Calculated properties

## GaMe3 adsorbed on Ge(100)-(2×1), with one H on each dimer atom, coverage 0.78 per nm², reacted: split into GaC2H6 (on Ge) and CH3 (on Ge), 1 Ga-C bond opened
RPBE-D3//r²SCAN+rVV10 results
remark: not checked against measurements; other products may be lower
reactive chemisorption energy, gas-phase reference (negative = exothermic): -0.52 eV